gas-phase reaction SiCl(CH3)3 + HBr → SiBr(CH3)3 + HCl / ωB97X-D3(BJ) / reaction entropy at 298 K and 1 bar: -0.9 J/(mol K) / zero-point contribution to the reaction enthalpy: 0.9 kJ/mol
aqueous-phase scission of the tantalum–oxygen bond in TaO(OH)2-OTaO(OH)2 (a molecular model for Ta2O5) by HF, explicit solvation by 2 further H2O, 1 mol dm⁻³ etchant, mechanism in which the metal first coordinates the new ligand / ωB97M-V/SMD//B3LYP-D4 (remark: this method missed its lab check; the vibrations don't confirm a saddle; includes the metal's uptake of water; the metal may hold too few waters; forms with a further bridge, which can be much lower, were left out) / electronic energy of the second transition state relative to the separated reactants (Ta-O breaks): -95.9 kJ/mol
Ga2O3 with an amorphous structure, O atom (bonded to 3 Ga; 2.72 Å from the defect) at interstitial H (charge -1; as H on metal; nearest metals Ga at 1.5 Å, Ga at 2.2 Å, Ga at 2.7 Å, Ga at 2.8 Å and Ga at 2.9 Å) / HSE06 on r²SCAN geometries (remark: such values missed their lab check; a learned potential made the glass; usually not the lowest form at this charge) / quadrupole coupling C_Q of ¹⁷O: 6.54 MHz
amorphous Ga-Zn oxide (Ga:Zn = 5:1), H atom (neighbours Ga at 1.57 Å (which has 3 O); nearest O at 2.26 and 2.42 Å) at an O vacancy with one H 2.5 Å away (charge 0; as H on metal; the missing O was bonded to 2 Ga and 1 Zn; the metals nearest to the vacant site are Ga at 1.7 Å, Ga at 1.8 Å, Zn at 2.4 Å, Ga at 2.9 Å and Ga at 3.1 Å) / r²SCAN (remark: not checked against measurements; a learned potential made the glass; this form is never the stable one in HSE06) / isotropic ¹H hyperfine coupling: 4.3 MHz / principal ¹H hyperfine value (smallest in size): 2.4 MHz / principal ¹H hyperfine value (middle in size): 2.9 MHz / principal ¹H hyperfine value (largest in size): 7.5 MHz
hexagonal vanadium nitride (VN) (P-6m2), nitrogen-site iron / PBEsol on r²SCAN geometries (remark: not checked against measurements) / solution energy (against bulk Fe and N2): 7.99 eV
α-Al2O3(1-102) (hydroxylated, terminal OH: 4.1 nm⁻², bridging OH: 4.1 nm⁻²), band of the Al-O stretch of OH bonded to Al (one mode per cell) at the reacting site before the step O-H* + SiMe3(NMe2) → O-SiMe3* + HNMe2, 1.2 nm² per periodic cell / r²SCAN+rVV10 / mean length of the stretching bonds: 1.789 Å / Cartesian force constant between the bond's two atoms (along the bond): 13.5 eV/Å²
(101) surface of α-cristobalite SiO2 at a coverage of 4.9 NH2 nm⁻², reaction N-H* + MgCp2 → N-Mg(C5H5)* + CpH (first ligand exchange), A_cell = 1.63 nm² / RPBE//r²SCAN+rVV10 (remark: not checked against measurements; a ligand has slipped in that state; the surface is metastable, as it has a lower form) / adsorption energy before reaction (negative if bound): 0.48 eV
bimolecular oxidative-addition reaction between RhCl(CO)(g) and HF(g) producing RhHClF(CO)(g) / CCSD(T)//ωB97X-D3(BJ) (remark: the same calculation in ωB97M-V missed its lab check on transition metals' reaction enthalpies) / reaction enthalpy at 298 K: -18.3 kJ/mol
A-lanthanum oxide, missing oxygen atom next to lanthanum-site hafnium, charge -2, spin 3/2, on the O site with 4 La at a mean 2.39 Å, about C3v symmetry, nucleus: O with 4 La at 2.35 to 2.42 Å, 2.39 Å from the atom with the most spin, mean of 6 alike / HSE06 (remark: the ground state is unsure) / isotropic ¹⁷O hyperfine coupling a: -0.51 MHz / axial ¹⁷O hyperfine coupling b (A∥ = a + 2b): -0.71 MHz / quadrupole coupling eQVzz/h of ¹⁷O: 0.63 MHz / field-gradient asymmetry η: 0.32 / net spin on the atom (in its Voronoi cell): 0.050 electrons / net p spin on the atom (in its PAW sphere): 0.010 electrons
Si vacancy with added 2 H near the interface of HfSiO4 on Si(001), d = 3.1 Å into Si, interface 1: upper Si(001)/HfSiO4 / HSE06 (remark: one site in one model; this method missed its lab check) / isotropic Si-29 hyperfine coupling of the atom with the most spin (charge state +1): -87.9 MHz
tetragonal tungsten disilicide (WSi2) (I4/mmm), suspended (110)-oriented film, 2.95 nm in thickness,, 13-layer slab at 300 K, current in the [1-10] direction / PBEsol + non-self-consistent spin-orbit coupling on rescaled r²SCAN geometries (remark: not checked against measurements) / ballistic conductance per width: 9.33 G₀/nm / ballistic conductance per cross-sectional area: 0.245 ×10¹⁵ S/m² / ratio to the bulk's ballistic conductance per area: 1.86 / ratio to the bulk's conductivity (at the same constant relaxation time): 0.971
gaseous BHMe2, name: dimethylborane / G0W0@ωB97X-D3(BJ)//ωB97X-D3(BJ) (remark: not checked against measurements) / binding energy of occupied level 7 (counted from the highest, with levels of like energy grouped): 22.3 eV / binding energy of occupied level 8 (counted from the highest, with levels of like energy grouped): 23.2 eV
a-InGaZnO (In:Ga:Zn = 2:1:3), Ga atom (bonded to 4 O; 3.18 Å from the defect) at an O vacancy (charge 0; the missing O was bonded to 2 In, 1 Ga and 1 Zn; nearest metals In at 2.3 Å, In at 2.4 Å, Zn at 2.5 Å, Ga at 3.0 Å and Zn at 3.2 Å) / HSE06 on r²SCAN geometries (remark: such values missed their lab check; a learned potential made the glass) / quadrupole coupling C_Q of ⁷¹Ga: 20.0 MHz
C (Fd-3m), Fe on C's site, charge 0 / r²SCAN (remark: such values missed their lab check; one k-point can split like atoms by about 0.3 eV) / initial-state C 1s binding-energy shift from the perfect crystal (mean over 4 atoms 1.7 Å from the defect's centre): -1.02 eV / initial-state C 1s binding-energy shift from the perfect crystal (mean over 11 atoms 2.6 Å from the defect's centre): -0.02 eV / initial-state C 1s binding-energy shift from the perfect crystal (mean over 4 atoms 3.0 Å from the defect's centre): 0.05 eV
AP-stacked CdI2-type ZnBr2-on-SnSe2 bilayer in the AbC AcB registry, stacking order: bottom → top, anions: uppercase, in-plane lattices: strained to match / r²SCAN+rVV10 (remark: not checked against measurements) / calculated band gap: 1.07 eV
hexagonal vanadium disilicide (VSi2) (P6_222), carbon interstitial defect, C at the most stable site, with 4 Si and 4 V neighbors, relative to diamond / r²SCAN+rVV10 on rescaled r²SCAN geometries (remark: not checked against measurements) / solution energy (without zero-point energy): 2.75 eV
amorphous In-Ga-Zn oxide (In:Ga:Zn = 4:1:1), O atom (bonded to 1 In and 2 Ga; 2.47 Å from the defect) at an O vacancy with one H 4.2 Å away (charge -1; as H on metal; the missing O was bonded to 1 In and 2 Ga; the metals nearest to the vacant site are Zn at 1.7 Å, In at 1.8 Å, In at 2.3 Å, In at 2.4 Å and Ga at 3.5 Å) / r²SCAN (remark: such values missed their lab check; a learned potential made the glass; metals trap two of the electrons, and in HSE06 such forms are almost never as stable as charge +1) / quadrupole coupling C_Q of ¹⁷O: 4.50 MHz / field-gradient asymmetry η: 0.81
baddeleyite (zirconia), zirconium-site gallium next to oxygen-site chlorine, charge -1, spin 1/2, on the O site with 3 Zr at a mean 2.09 Å, about C1 symmetry, nucleus: Zr with 6 O at 2.12 to 2.29 Å and 1 Cl at 2.51 Å, with the most spin / DD-PBE0 on HSE06 geometries (remark: not checked against measurements; this charge is never the stable one) / quadrupole coupling eQVzz/h of ⁹¹Zr: -20.6 MHz
the gas-phase insertion SiH(N(CH3)2)3 + SiF2 → CH3N(CH3)Si(N(CH3)2)(SiHF2)N(CH3)CH3 / ωB97X-D3(BJ) / Si-H distance (broken bond, in the product): 3.30 Å / Si-H Mayer bond order (broken bond, in the product): 0.00 / Si-Si distance (new bond in the product): 2.34 Å / Si-Si Mayer bond order (new bond in the product): 0.92 / Si-H distance (new bond in the product): 1.49 Å / Si-H Mayer bond order (new bond in the product): 0.93
NH3(ads) → NH2(ads) + H(ads) on Ir(211) at a NH precoverage of 9.1 nm⁻², slab cell with a surface area of 1.09 nm² / RPBE//rev-vdW-DF2 (remark: not checked against measurements; the layer rearranges into a higher form than its reference, and a lower one may exist) / reaction energy (each species adsorbed separately): 0.65 eV
FeF3(01-12) at its fivefold site, reaction Fe* + 3 F* + 3 CH4(g) → Fe vacancy + Fe(CH3)3(g) + 3 HF(g) at a top Fe atom (originally bonded to 5 F), 1.33 nm² cell / HSE06-D3(BJ)//r²SCAN+rVV10 (remark: r2SCAN+rVV10 missed its lab check on which materials etch; its electronic state is in doubt) / overall reaction energy per atom removed: 8.79 eV
cyclo[C(CH3)(SiI3)CHCHCHCH](ads) on HfSi(210) (Si-terminated, axis convention b < c < a) / rev-vdW-DF2 (remark: an adsorbate has partly split; some starts fell apart, so it may be short-lived) / longest Si-I bond length within the adsorbate: 3.02 Å
an extra Y atom in amorphous SiOCN with 11% H, Fermi level at mid-gap / HSE06 on r²SCAN geometries (remark: not checked against measurements; the glass is a bond-switching model) / most stable charge state: 1 e
cubic trimolybdenum silicide (Mo3Si) (Pm-3n), solute Au atoms, element-rich limits at μi = μi(pure element) or where a vacancy formation energy reaches zero, other compounds neglected / RPBE on r²SCAN geometries (remark: the same calculation in r2SCAN missed its lab check; this route is in doubt) / equilibrium activation energy of diffusion by Mo vacancies, from its most stable site (Mo-rich): 5.51 eV / equilibrium activation energy of diffusion by Mo vacancies, from its most stable site (Si-rich): 3.47 eV